Computed values

G0W0@ωB97X-D3(BJ)//ωB97X-D3(BJ) gives gaseous CoCp(CO)(CNMe) (name: carbonyl(cyclopentadienyl)(methyl isocyanide)cobalt) (remark: not checked against measurements) a vertical ionization energy from occupied level 19 (counted from the HOMO, degenerate levels as one) of 18.0 eV, a vertical ionization energy from occupied level 20 (counted from the HOMO, degenerate levels as one) of 18.6 eV, a vertical ionization energy from occupied level 21 (counted from the HOMO, degenerate levels as one) of 22.3 eV, a vertical ionization energy from occupied level 22 (counted from the HOMO, degenerate levels as one) of 24.9 eV, a vertical ionization energy from occupied level 23 (counted from the HOMO, degenerate levels as one) of 26.8 eV and a vertical ionization energy from occupied level 24 (counted from the HOMO, degenerate levels as one) of 29.7 eV.
G0W0@ωB97X-D3(BJ)//ωB97X-D3(BJ) predicts that gaseous YCl2(NiPr2) (name: dichloro(diisopropylamido)yttrium) (remark: not checked against measurements) has a vertical ionization energy from occupied level 19 (counted from the HOMO, degenerate levels as one) of 22.9 eV, a vertical ionization energy from occupied level 20 (counted from the HOMO, degenerate levels as one) of 23.2 eV, a vertical ionization energy from occupied level 21 (counted from the HOMO, degenerate levels as one) of 23.5 eV, a vertical ionization energy from occupied level 22 (counted from the HOMO, degenerate levels as one) of 25.6 eV, a vertical ionization energy from occupied level 23 (counted from the HOMO, degenerate levels as one) of 27.5 eV and a vertical ionization energy from occupied level 24 (counted from the HOMO, degenerate levels as one) of 32.8 eV.
G0W0@ωB97X-D3(BJ)//ωB97X-D3(BJ) gives gaseous CoCl2(thf) (name: dichloro(tetrahydrofuran)cobalt) (remark: not checked against measurements) a vertical ionization energy from occupied level 19 (counted from the HOMO, degenerate levels as one) of 13.4 eV, a vertical ionization energy from occupied level 20 (counted from the HOMO, degenerate levels as one) of 13.4 eV, a vertical ionization energy from occupied level 21 (counted from the HOMO, degenerate levels as one) of 13.7 eV, a vertical ionization energy from occupied level 22 (counted from the HOMO, degenerate levels as one) of 14.1 eV, a vertical ionization energy from occupied level 23 (counted from the HOMO, degenerate levels as one) of 14.3 eV and a vertical ionization energy from occupied level 24 (counted from the HOMO, degenerate levels as one) of 14.4 eV.
G0W0@ωB97X-D3(BJ)//ωB97X-D3(BJ) gives gaseous FeBr2(CO)2 (name: dibromodicarbonyliron) (remark: not checked against measurements) a vertical ionization energy from occupied level 19 (counted from the HOMO, degenerate levels as one) of 18.1 eV, a vertical ionization energy from occupied level 20 (counted from the HOMO, degenerate levels as one) of 20.9 eV, a vertical ionization energy from occupied level 21 (counted from the HOMO, degenerate levels as one) of 23.2 eV and a vertical ionization energy from occupied level 22 (counted from the HOMO, degenerate levels as one) of 37.2 eV.
G0W0@ωB97X-D3(BJ)//ωB97X-D3(BJ) gives gaseous LaCl3(py) (name: trichloro(pyridine)lanthanum) (remark: not checked against measurements) a vertical ionization energy from occupied level 19 (counted from the HOMO, degenerate levels as one) of 26.6 eV, a vertical ionization energy from occupied level 20 (counted from the HOMO, degenerate levels as one) of 26.6 eV, a vertical ionization energy from occupied level 21 (counted from the HOMO, degenerate levels as one) of 26.7 eV and a vertical ionization energy from occupied level 22 (counted from the HOMO, degenerate levels as one) of 30.6 eV.
G0W0@ωB97X-D3(BJ)//ωB97X-D3(BJ) predicts that gaseous Ge(hmds)2 (name: bis(bis(trimethylsilyl)amido)germanium) (remark: not checked against measurements) has a vertical ionization energy from occupied level 19 (counted from the HOMO, degenerate levels as one) of 21.8 eV, a vertical ionization energy from occupied level 20 (counted from the HOMO, degenerate levels as one) of 22.5 eV, a vertical ionization energy from occupied level 21 (counted from the HOMO, degenerate levels as one) of 22.8 eV, a vertical ionization energy from occupied level 22 (counted from the HOMO, degenerate levels as one) of 24.5 eV and a vertical ionization energy from occupied level 23 (counted from the HOMO, degenerate levels as one) of 25.0 eV.
G0W0@ωB97X-D3(BJ)//ωB97X-D3(BJ) gives gaseous Si(CH2tBu)F3 (name: trifluoro(neopentyl)silane) (remark: not checked against measurements) a vertical ionization energy from occupied level 19 (counted from the HOMO, degenerate levels as one) of 22.7 eV, a vertical ionization energy from occupied level 20 (counted from the HOMO, degenerate levels as one) of 26.3 eV, a vertical ionization energy from occupied level 21 (counted from the HOMO, degenerate levels as one) of 37.5 eV and a vertical ionization energy from occupied level 22 (counted from the HOMO, degenerate levels as one) of 38.3 eV.